First-principles data

cubic Cs2TiTeO6 in Fm-3m, cubic
functional: r²SCAN
remark: doubtful: two programs disagree under PBEsol
refractive index at 589 nm: 3.030
refractive index at 193 nm: 2.360
extinction coefficient at 193 nm: 0.870